When ZrS2 (zirconium(IV) sulfide) (Pbca, no. 61) is calculated with GW (G0W0 from r2SCAN), the calculated band-gap energy is 1.84 eV. When ZrS2 (P-3m1) is measured, the band gap is 1.82 eV.

We ran r2SCAN+SOC on GdPdSb (F-43m) and found that its largest on-site spin moment is 6.805 μB and its maximum on-site orbital magnetic moment (absolute value) is 0.007 μB.